First-principles data

NiAl (110) in contact with Si3N4 (10−10) (α-silicon nitride type) / r2SCAN+rVV10 (remark: this method failed its lab check) / work of separation: 1.79 J/m² / work of adhesion (at most twice the metal's surface energy): 1.79 J/m² / contact angle: 93 degrees
tetragonal NbP (001) deposited on tetragonal Sr2ZnN2 (001) / r2SCAN+rVV10 (remark: this method failed a lab check: work of separation) / work of separation: 0.85 J/m²
rhombohedral RbErO2 (0001) deposited on trigonal GeO2 (10-10) / r2SCAN+rVV10 / work of separation: 0.22 J/m² / shortest distance across: 3.06 Å / interface dipole: -3.31 eV
cubic Ge (111) deposited on trigonal CaZn2As2 (0001) / r2SCAN+rVV10 / work of separation: 1.20 J/m² / interface dipole: 0.17 eV
orthorhombic FeB (001) deposited on trigonal Sb2Te (0001) / r2SCAN+rVV10 / work of separation: 1.25 J/m² / shortest distance across: 2.31 Å / contact potential: 0.39 eV
orthorhombic perovskite LaCrO3 (110) deposited on tetragonal La2Pd2O5 (110) / r2SCAN+rVV10 / work of separation: 1.71 J/m² / shortest distance across: 2.35 Å / interface dipole: 0.65 eV
hexagonal InGaO3 (0001) deposited on orthorhombic Si2N2O (100) / r2SCAN+rVV10 / work of separation: 2.64 J/m² / interface dipole: 0.55 eV
R3m MoS2(0001) on P-43m Cu3NbS4(110) / r2SCAN+rVV10 / work of separation: 0.19 J/m² / interface dipole: -2.18 eV